| crystal | space group | case | theory | remark | phonon frequency (below which 50% of the heat is carried) [THz] | phonon mean free path (below which 50% of the heat is carried) [nm] |
|---|---|---|---|---|---|---|
| ZnInGaO4 | R3m | K on In's site, ordered model, charge -2, no free-carrier scattering, 1e20 defects/cm³, 300 K, relaxation-time approximation | r²SCAN + T-matrix and Boltzmann transport | this method missed its lab check on dopants that give free carriers; the defect's scattering is probably a little low; the real, disordered material conducts heat much less well | 1.6 | 180 |